Computed values

With r2SCAN, we obtain for hexagonal K2SiF6 (remark: signs depend on the cell's orientation) a piezoelectric coefficient e15 of 0.01 C/m², a piezoelectric coefficient e31 of 0.08 C/m² and a piezoelectric coefficient e33 of 0.01 C/m².
Calculations on ordered Mg0.8Cd0.2Te (P3m1, trigonal) with r2SCAN+rVV10 and r2SCAN (remark: signs depend on the cell's orientation) yield a piezoelectric coefficient e15 of 0.10 C/m², a piezoelectric coefficient e22 of 0.01 C/m², a piezoelectric coefficient e31 of 0.12 C/m² and a piezoelectric coefficient e33 of -0.24 C/m².
Calculations on WTeSe (P-6m2, hexagonal) with r2SCAN+rVV10 and r2SCAN (remark: signs depend on the cell's orientation) yield a piezoelectric coefficient e22 of 0.05 C/m².
Calculations on BeMgS2 (I-42d, tetragonal) with r2SCAN (remark: signs depend on the cell's orientation) yield a piezoelectric coefficient e14 of 0.10 C/m² and a piezoelectric coefficient e36 of 0.30 C/m².
With r2SCAN, we obtain for BeCu2SiSe4 (I-42m, tetragonal) (remark: signs depend on the cell's orientation) a piezoelectric coefficient e14 of -0.16 C/m² and a piezoelectric coefficient e36 of -0.04 C/m².
With r2SCAN, we obtain for Ga2ZnSe2S2 (P1, triclinic) (remark: signs depend on the cell's orientation) a piezoelectric coefficient e21 of -0.01 C/m², a piezoelectric coefficient e22 of 0.01 C/m², a piezoelectric coefficient e23 of 0.00 C/m², a piezoelectric coefficient e24 of -0.02 C/m², a piezoelectric coefficient e25 of -0.08 C/m² and a piezoelectric coefficient e26 of 0.02 C/m².
Calculations on AgZnGaSe3 (Cm) with r2SCAN+rVV10 and r2SCAN (remark: signs depend on the cell's orientation) yield a piezoelectric coefficient e11 of 0.17 C/m², a piezoelectric coefficient e12 of -0.03 C/m², a piezoelectric coefficient e13 of -0.08 C/m², a piezoelectric coefficient e15 of -0.05 C/m², a piezoelectric coefficient e24 of -0.01 C/m² and a piezoelectric coefficient e26 of -0.02 C/m².
Calculations on beta1-UK2F6 with r2SCAN+U and HSE06 (remark: signs depend on the cell's orientation) yield a piezoelectric coefficient e11 of 0.26 C/m².